Calculated properties

Pb7S4Se3 (R-3m), R-3m order with 43% unlike pairs
functional: AM05
E − E(R-3m order, 29% unlike pairs): 0.026 meV/atom